cubic diamond (carbon), interstitial vanadium diffusion, path: the lowest for long-range travel, charge 0 by DFT (PBEsol) (remark: a rival form or path lies close; the same calculation in r2SCAN missed its lab check) -> ΔV_m (> 0 if the migration barrier rises under compression) 0.4 Å³, rate of change of the diffusion barrier with equibiaxial tensile strain in the (001) plane -18 meV/%, minimum strain derivative of the migration barrier over orientations, uniaxial stress along [110] (tensile strain positive) -229 meV/%, highest change in migration barrier per unit tensile strain over all orientations, uniaxial stress along [110] 211 meV/%
gaseous CFCl2Br, name: bromodichlorofluoromethane by PBE0-D3(BJ)//ωB97X-D3(BJ) (remark: not checked against measurements) -> AIE (cation is a loosely bound fragment complex) 10.42 eV, AEA 1.34 eV, vertical photodetachment energy of the anion 2.92 eV